| Crystal | Space group | Case | Theory | Remark | Result |
|---|---|---|---|---|---|
| (010) SrTh(BO3)2 surface | Pmn2_1, no. 31 | against: GaN | band alignment (HSE06, as a correction to r2SCAN) | about 2.1 eV less on a face of like energy | HSE06 conduction band offset relative to GaN 5.56 eV |
| (101) aragonite-type LaBO3 surface | - | against: GaN | band alignment (HSE06, as a correction to r2SCAN) | - | HSE06 conduction band offset relative to GaN 3.23 eV; valence-band discontinuity ΔE_v seen by holes from GaN (HSE06 hybrid functional) 0.24 eV; lower of the electron and hole barriers from GaN (HSE06, most stable facet) 0.24 eV |
| Sr5LaAlHf3Ge2O18 | P21/m | (001) surface, against: GaN | band alignment (HSE06, as a correction to r2SCAN) | from the mean of two faces 1.3 eV apart; about 0.3 eV less on a face of like energy | HSE06 conduction band offset relative to GaN 3.63 eV |
| (001) Ca2GaTaO6 surface | P2_1/c, no. 14 | against: GaN | band alignment (HSE06, as a correction to r2SCAN) | from the mean of two faces 2.0 eV apart; about 1.8 eV less on a face of like energy | HSE06 conduction band offset relative to GaN 2.62 eV |
| (010) LaHfO3F surface | Cc, no. 9 | against: GaN | band alignment (HSE06, as a correction to r2SCAN) | - | HSE06 conduction band offset relative to GaN 1.69 eV; valence-band discontinuity ΔE_v seen by holes from GaN (HSE06 hybrid functional) 1.40 eV; minimum band offset relative to GaN (HSE06) 1.40 eV |